First-principles data

Q: What does DFT (PBEsol) give for the (110) surface of Sc2CoGa (Fm-3m) (6.8 Å film) (remark: not the ground state)?
A: The nearest-neighbor distance averaged over all atoms is 2.680 angstrom, the extent of the slab's atomic coordinates along the surface normal is 4.687 angstrom and the shortest nearest-neighbor distance is 2.482 angstrom.

Task: estimate the hybrid DFT (HSE06) result for the (001) surface of Ca2RhF8 (C2/m) (4.2 Å film).
Answer: nearest-neighbor distance averaged over all atoms 1.988 angstrom, extent of the slab's atomic coordinates along the surface normal 3.154 angstrom and shortest nearest-neighbor distance 1.875 angstrom

Task: estimate the DFT (r2SCAN) result for an Y3NiCu2Al3(10-10) slab (#189) (12.0 Å thin film).
Answer: nearest-neighbor distance averaged over all atoms 2.656 angstrom, extent of the slab's atomic coordinates along the surface normal 10.72 angstrom and shortest nearest-neighbor distance 2.532 angstrom

Q: What does r2SCAN+D3(BJ) give for a free-standing 2D crystal of Pt4SSe4Te3 (#6) (1-layer)?
A: The nearest-neighbor distance averaged over all atoms is 2.535 angstrom, the thickness t measured between outermost atomic centres is 8.458 angstrom, the lattice parameter a is 3.790 angstrom and the unit cell dimension b is 6.557 angstrom.

Task: estimate the hybrid DFT (HSE06) result for a Ca2SnTe3(10-10) slab (#164) (11.6 Å thin film).
Answer: nearest-neighbor distance averaged over all atoms 2.997 angstrom, extent of the slab's atomic coordinates along the surface normal 10.56 angstrom and shortest nearest-neighbor distance 2.881 angstrom

Task: estimate the DFT (r2SCAN) result for the (110) surface of Ta4Ru5Zn (P4/mmm) (8.9 Å film).
Answer: nearest-neighbor distance averaged over all atoms 2.584 angstrom, extent of the slab's atomic coordinates along the surface normal 7.174 angstrom and shortest nearest-neighbor distance 2.474 angstrom

Task: estimate the hybrid DFT (HSE06) result for a Mg3Pb4Se7(100) slab (#12) (8.3 Å thin film).
Answer: nearest-neighbor distance averaged over all atoms 2.710 angstrom, extent of the slab's atomic coordinates along the surface normal 6.829 angstrom and shortest nearest-neighbor distance 2.638 angstrom

Task: estimate the DFT (r2SCAN) result for the (0001) surface of Cs2TaBr6 (P-3m1) (18.8 Å film).
Answer: nearest-neighbor distance averaged over all atoms 2.835 angstrom, extent of the slab's atomic coordinates along the surface normal 15.69 angstrom and shortest nearest-neighbor distance 2.565 angstrom

Task: estimate the DFT (r2SCAN) result for an Y2SiS(100) slab (#141) (11.2 Å thin film).
Answer: nearest-neighbor distance averaged over all atoms 2.804 angstrom, extent of the slab's atomic coordinates along the surface normal 8.764 angstrom and shortest nearest-neighbor distance 2.759 angstrom

Task: estimate the DFT (r2SCAN) result for the (110) surface of Mg2Hf2Ti (I4/mmm) (8.5 Å film).
Answer: nearest-neighbor distance averaged over all atoms 2.921 angstrom, extent of the slab's atomic coordinates along the surface normal 6.600 angstrom and shortest nearest-neighbor distance 2.793 angstrom

Q: What does DFT (PBEsol) give for a film, in (11-20) orientation, of InGa4Bi (thickness of about 7 Å, with substitution of the outermost Ga by Sn)?
A: The nearest-neighbor distance averaged over all atoms is 2.909 angstrom, the thickness t measured between outermost atomic centres is 5.759 angstrom and the nearest-neighbour separation between a substitutional atom and the host film is 2.843 angstrom.

Task: estimate the hybrid DFT (HSE06) result for a GaAlPAs(11-20) slab (#156) (3.9 Å thin film).
Answer: nearest-neighbor distance averaged over all atoms 2.320 angstrom, extent of the slab's atomic coordinates along the surface normal 2.496 angstrom and shortest nearest-neighbor distance 2.292 angstrom

Task: estimate the DFT (r2SCAN) result for the (100) surface of Pd2Au2Ag3 (C2/m) (8.8 Å film).
Answer: nearest-neighbor distance averaged over all atoms 2.756 angstrom, extent of the slab's atomic coordinates along the surface normal 7.837 angstrom and shortest nearest-neighbor distance 2.688 angstrom

Task: estimate the DFT (r2SCAN) result for the (100) surface of La6AgGa (I4/mmm) (13.3 Å film).
Answer: nearest-neighbor distance averaged over all atoms 3.253 angstrom, extent of the slab's atomic coordinates along the surface normal 10.93 angstrom and shortest nearest-neighbor distance 3.143 angstrom

Task: estimate the DFT (r2SCAN) result for an Au2Ag(100) slab (#62) (5.8 Å thin film).
Answer: nearest-neighbor distance averaged over all atoms 2.786 angstrom, extent of the slab's atomic coordinates along the surface normal 4.293 angstrom and shortest nearest-neighbor distance 2.773 angstrom

Task: estimate the DFT (PBEsol) result for the (100) surface of Ba2HoTaO6 (I4/m) (5.9 Å film).
Answer: nearest-neighbor distance averaged over all atoms 2.068 angstrom, extent of the slab's atomic coordinates along the surface normal 4.901 angstrom and shortest nearest-neighbor distance 1.842 angstrom

Task: estimate the DFT (r2SCAN) result for a ScHfN(11-20) slab (#156) (6.4 Å thin film).
Answer: nearest-neighbor distance averaged over all atoms 2.096 angstrom, extent of the slab's atomic coordinates along the surface normal 4.893 angstrom and shortest nearest-neighbor distance 2.003 angstrom

Task: estimate the DFT (r2SCAN) result for a Hf5Ru6Sn(001) slab (#71) (20.4 Å thin film).
Answer: nearest-neighbor distance averaged over all atoms 2.738 angstrom, extent of the slab's atomic coordinates along the surface normal 18.35 angstrom and shortest nearest-neighbor distance 2.624 angstrom

Task: estimate the rVV10 result for a free-standing 2D crystal of Sb2Te5 (#12) (N = 3 layers).
Answer: nearest-neighbor distance averaged over all atoms 2.961 angstrom, thickness t measured between outermost atomic centres 18.46 angstrom and mean layer spacing 7.021 angstrom

Q: What does DFT (r2SCAN) give for a Ba3In2Bi4(010) slab (#12) (4.9 Å thin film)?
A: The nearest-neighbor distance averaged over all atoms is 3.149 angstrom, the extent of the slab's atomic coordinates along the surface normal is 3.084 angstrom and the shortest nearest-neighbor distance is 2.986 angstrom.

Task: estimate the DFT (PBEsol) result for a Zr3Mn2Zn(110) slab (#123) (4.5 Å thin film).
Answer: nearest-neighbor distance averaged over all atoms 2.547 angstrom, extent of the slab's atomic coordinates along the surface normal 2.435 angstrom and shortest nearest-neighbor distance 2.481 angstrom

Q: What does HSE06+D3 give for a free-standing 2D crystal of ScBiSb2Se6 (#8) (N = 2 layers)?
A: The nearest-neighbor distance averaged over all atoms is 2.714 angstrom, the thickness t measured between outermost atomic centres is 16.58 angstrom and the mean layer spacing is 9.802 angstrom.

Task: estimate the DFT (PBEsol) result for a film, in (010) orientation, of Nb3WMo2 (thickness ≈ 8 Å, indexed as {100} in the underlying tetragonal cell, Ta substituted for the outermost Mo).
Answer: nearest-neighbor distance averaged over all atoms 2.632 angstrom, thickness t measured between outermost atomic centres 6.422 angstrom and nearest-neighbour separation between a substitutional atom and the host film 2.612 angstrom

Task: estimate the DFT (r2SCAN) result for a CoAlF6(10-10) slab (#148) (4.3 Å thin film).
Answer: nearest-neighbor distance averaged over all atoms 1.755 angstrom, extent of the slab's atomic coordinates along the surface normal 5.000 angstrom and shortest nearest-neighbor distance 1.636 angstrom

Task: estimate the DFT (PBEsol) result for a Co2Ni8Zn(100) slab (#12) (18.2 Å thin film).
Answer: nearest-neighbor distance averaged over all atoms 2.403 angstrom, extent of the slab's atomic coordinates along the surface normal 17.35 angstrom and shortest nearest-neighbor distance 2.306 angstrom

Task: estimate the DFT (r2SCAN) result for the (110) surface of YSc4Pd5 (P4/mmm) (7.0 Å film).
Answer: nearest-neighbor distance averaged over all atoms 2.758 angstrom, extent of the slab's atomic coordinates along the surface normal 5.116 angstrom and shortest nearest-neighbor distance 2.666 angstrom

Task: estimate the hybrid DFT (HSE06) result for the (010) surface of Cd2STe (Pmc21) (15.0 Å film).
Answer: nearest-neighbor distance averaged over all atoms 2.620 angstrom, extent of the slab's atomic coordinates along the surface normal 13.16 angstrom and shortest nearest-neighbor distance 2.562 angstrom

Task: estimate the DFT (r2SCAN) result for a Mg4MnPd5(110) slab (#123) (6.4 Å thin film) (remark: not the ground state).
Answer: nearest-neighbor distance averaged over all atoms 2.675 angstrom, extent of the slab's atomic coordinates along the surface normal 4.582 angstrom and shortest nearest-neighbor distance 2.600 angstrom

Task: estimate the DFT (r2SCAN) result for the (001) surface of Te (Pm-3m) (13.0 Å film).
Answer: nearest-neighbor distance averaged over all atoms 3.102 angstrom, extent of the slab's atomic coordinates along the surface normal 9.467 angstrom and shortest nearest-neighbor distance 3.016 angstrom

Q: What does DFT (PBEsol) give for a film, in (100) orientation, of Ta2WMo6 (thickness ≈ 12 Å, indices referred to the ordered cell, Nb substituted for the outermost Mo)?
A: The nearest-neighbor distance averaged over all atoms is 2.656 angstrom, the thickness t measured between outermost atomic centres is 11.21 angstrom and the nearest-neighbour separation between a substitutional atom and the host film is 2.614 angstrom.

Task: estimate the DFT (PBEsol) result for a TaRu3Co2Al4(010) slab (#38) (6.3 Å thin film).
Answer: nearest-neighbor distance averaged over all atoms 2.514 angstrom, extent of the slab's atomic coordinates along the surface normal 4.372 angstrom and shortest nearest-neighbor distance 2.428 angstrom

Q: What does DFT (PBEsol) give for a MnFe4(0001) slab (#166) (4.0 Å thin film)?
A: The nearest-neighbor distance averaged over all atoms is 2.268 angstrom, the extent of the slab's atomic coordinates along the surface normal is 3.016 angstrom and the shortest nearest-neighbor distance is 2.239 angstrom.